First-principles data

compound, space group, case, method, E_vac − E_VBM [eV]
LaV3O9, P21/m, "(111) surface, ending in half a plane of O over half a plane of O, half a plane of O and O, from the bulk band edges", DFT-r2SCAN, 8.31
C₂N₇PtSr₆, P2₁2₁2, "(110) surface plane, top layer 2 Sr, then N, C, Sr, N, 2 N, N, Sr, C, N, 2 Sr, Sr, N, Sr, N and N, from the bulk band edges", DFT-HSE06, 3.18
Ba3As4, Fdd2, "(010) surface, ending in BaAs over BaAs2, from the bulk band edges", r²SCAN+rVV10, 3.25
CdMg₃Te₄, P4̄3m, "(110) surface plane, top layer Mg₂Te₂, then MgCdTe₂, from the bulk band edges", r²SCAN+rVV10, 5.96